According to r2SCAN+rVV10, Mo(CO)6 adsorbed on a full inhibitor layer of butylphosphonic acid (bound by BuPO3H2 → PC4H10O3* + ½ H2; 5.9 per nm²), less one molecule per cell, on clean (110) surface of molybdenum (in-plane cell area 1.54 nm²) (remark: the reference layer relaxed to a lower form) has a shortest oxygen–hydrogen distance, from the molecule to an inhibitor of 2.41 Å, a height of the precursor Mo atom above the topmost heavy atom of the undisturbed layer of 2.6 Å and a net Bader charge of the adsorbed molecule of -0.14 e.

According to r2SCAN+rVV10, bis(acetylacetonato)dicarbonylruthenium adsorbed on a full inhibitor layer of (dimethylamino)trimethylsilane (bound by SiMe3(NMe2) + H* → SiC3H9* + C2H7N; 2.8 per nm²) on a-SiO2 slab with 4.1 surface OH per nm² (in-plane cell area 1.45 nm²) (remark: one patch of a glass that a learned potential made; the slab has a lower form) has a shortest oxygen–hydrogen distance, from the molecule to an inhibitor of 2.37 Å, a height of the precursor Ru atom above the topmost heavy atom of the undisturbed layer of 2.7 Å and a net Bader charge of the adsorbed molecule of 0.01 e.